compound; space group; system; theory; remark; result; experiment
Cr5Ir; P4/mmm; neutral vacant iridium site (Va_Ir), supercell size: 24 atoms; DFT-PBEsol; doubtful; "N(E) within ~0.4 eV of E_F 1.020 states/eV per atom; spin polarization ratio near the Fermi energy 10.38 %; net spin magnetization integrated over the cell 3.342 μB; max. atomic spin moment m_s 0.610 μB"; -
CdI2-type hafnium ditelluride; -; -; r2SCAN+D3(BJ); -; "cell parameter a 3.973 Å; c 6.766 Å"; a = 3.95, c = 6.66 Å (hexagonal)